First-principles data

Crystal & Space group & System & Method & ΔE vs. the undeformed cell [meV atom⁻¹] & Mean in-plane stress σ$_{∥}$ (positive = tensile) [GPa] \\
\hline
In5N2Sb3 & I-4m2 & +0.8% biaxial strain in the (001) plane & PET-OMat-S (machine-learned potential) & 0.708 & 0.520 \\